DFT results

We ran DFT-PBEsol on NiAl (CsCl prototype), Σ3 (111)[1-10] symmetric tilt grain boundary, Cl on Al site (one solute per 0.57 nm² of boundary area) (remark: not checked against measurements) and found that its segregation energy at the most stable site, relative to a substitutional site in bulk NiAl (negative = favorable segregation) is -0.86 eV. We ran DFT (r2SCAN) on Ni substituting for Al at the metastable form of the coincidence interface of NiAl(110) with N-terminated wurtzite AlN(000-1) (substituting on the most open Al site, one antisite atom per 0.93 nm², matched at 8:11 surface cells, rotated by 12.4°, AlN strained by 3.7% and -2.7%) (remark: not checked against measurements; an idealized interface, with no sites tried inside the AlN; the clean interface may be only metastable) and found that its E_seg relative to a substitutional site in bulk NiAl (negative if bound) is 0.44 eV. We ran DFT (r2SCAN) on S substituting for Al at the coincidence interface of NiAl(110) with Ru(0001) (substituting on the most open Al site, one solute atom per 0.93 nm², matched at 8:15 surface cells, rotated by 30°, Ru strained by -0.2% and -2.2%) (remark: not checked against measurements; an idealized interface, with no sites tried inside the Ru) and found that its E_seg relative to a substitutional site in bulk NiAl (negative if bound) is -0.97 eV. We ran RPBE on the NiAl(110)/O-terminated α-quartz SiO2(0001) coincidence interface with Cu substituted on Al sites (interfacial solute density of one atom per 1.74 nm², 15:8 surface cells in coincidence at 30°, SiO2 side strained by 2.9% and 0.8%) (remark: not checked against measurements; an idealized interface, with no sites tried inside the SiO2; the partner has distorted) and found that its segregation energy at the most stable site, relative to a substitutional site in bulk NiAl (negative = favorable segregation) is -0.17 eV. When S substituting for Al at the coincidence interface of NiAl(110) with Ta-terminated WC-type TaN(0001) (one solute atom per 1.51 nm², matched at 13:20 surface cells, rotated by 16.1°, TaN strained by 1.5% and -0.6%) is calculated with RPBE (remark: not checked against measurements; an idealized interface, with no sites tried inside the TaN), the segregation energy at the most stable site, relative to a substitutional site in bulk NiAl (negative = favorable segregation) is -1.66 eV. When Ni substituting for Al at the coincidence interface of NiAl(110) with bcc Ta(110) (substituting on the most open Al site, one antisite atom per 0.70 nm², matched at 2:3 surface cells, rotated by 0°, Ta strained by 0.1% and 0.1%) is calculated with DFT (r2SCAN) (remark: not checked against measurements; an idealized interface, with no sites tried inside the Ta), the E_seg relative to a substitutional site in bulk NiAl (negative if bound) is -0.33 eV. When phosphorus on Ni sites in the NiAl(110) / Si-terminated 3C-SiC(111) coincidence interface (solute occupying an Ni site 1.1 Å from the interface plane, one per 1.16 nm², surface cells matched 10:14, rotated by 10.9°, SiC strained 1.4% and -0.6%) is calculated with DFT (r2SCAN) (remark: not checked against measurements; an idealized interface, with no sites tried inside the SiC), the E_seg relative to a substitutional site in bulk NiAl (negative if bound) is -1.25 eV.